Computed values

| crystal | space group | system | experiment | functional | remark | result |
|---|---|---|---|---|---|---|
| Mg2ZrRh | F-43m | neutral vacancy on the Rh sublattice, 32-atom supercell, elemental reference states | - | HSE06 hybrid DFT | doubtful: it includes the strain energy of another functional's geometry | defect formation energy 3.18 eV |
| SiS2 (silicon disulfide) | P2_1/c | In-on-Si substitution, doped with 25% indium | - | PBEsol+SOC | - | calculated widest DOS gap near the Fermi level E_F 2.223 eV; calculated E_LUMO − E_HOMO 0.017 eV |
| (1 0 0)-oriented α-Sr2VO4 surface | - | 9.4 Å thin film | - | HSE06 hybrid DFT | - | E_vac − E_F 2.80 eV |
| Sc2Ge | P4/nmm | - | - | rev-vdW-DF2 | - | electronic DOS in a window of about ±0.2 eV centered on the Fermi energy 0.796 states/eV per atom |
| Ir8Cu | I4/mmm | - | - | HSEsol | - | calculated bandgap 0.00 eV |
| Zr2PdGe2 | P4/mbm | neutral Ge antisite on the Pd site, 30-atom supercell, elemental reference states | - | HSE06 hybrid DFT | doubtful: it includes the strain energy of another functional's geometry | defect formation energy 2.41 eV |
| Hf3MnN | Cmcm | neutral vacancy on the N sublattice, 30-atom host supercell | - | DFT (PBEsol) | - | electronic DOS in a window of about ±0.4 eV centered on the Fermi energy 0.848 states/eV per atom |
| YZnGa3 | - | (100) thin film, ca. 8 Å thick, outermost gallium exchanged for aluminum | - | HSE06 hybrid DFT | - | calculated bandgap 0.00 eV |
| VTlF2 | - | (11-20) thin film, roughly 10 angstroms thick, using the ordered phase's crystallographic axes, outermost thallium atoms replaced by indium | - | DFT (PBEsol) | - | electronic DOS in a window of about ±0.2 eV centered on the Fermi energy 0.425 states/eV per atom; degree of spin polarisation around E_F 52.12 %; largest single-site spin moment (m_max) 2.333 μ_B |
| Ti6CoCu | I4/mmm | - | - | DFT-LDA | - | electronic DOS in a window of about ±0.2 eV centered on the Fermi energy 1.034 states/eV per atom |
| PbSnS2 | P2_1/c | Al-on-Pb substitution, 1 of 8 replaced | undoped PbSnS2 (Pnma): optical gap 1.05 eV | HSE06 hybrid DFT | - | calculated widest DOS gap near the Fermi level E_F 0.650 eV; calculated E_LUMO − E_HOMO 0.538 eV; total spin magnetic moment of the cell 1 μ_B; largest single-site spin moment (m_max) 0.217 μ_B |
| Sr6RhGa2 | P31m | neutral Sr vacancy (12-fold site), 27-atom cell, from the pure elements | - | optB88-vdW | doubtful: it includes the strain energy of another functional's geometry | defect formation energy 1.30 eV |
| Zn2SiGeP4 | I-4 | - | - | HSE06 hybrid DFT | - | heat of formation -0.34 eV atom⁻¹ |
| Bi3SbAsSe2 | P-1 | - | - | DFT (PBEsol) | - | average bond length from As to its 5 closest atoms 2.952 Å |
| Sc4IrAl3 | Pmmm | - | - | r2SCAN-L | - | electronic DOS in a window of about ±0.4 eV centered on the Fermi energy 0.423 states/eV per atom |
| Ba2ScIrO6 | Fm-3m | neutral vacancy on the O sublattice, 30-atom host supercell | - | r2SCAN meta-GGA | - | mean outward relaxation of the nearest neighbours around the defect 0.053 Å; maximum atomic displacement in the host lattice 0.139 Å |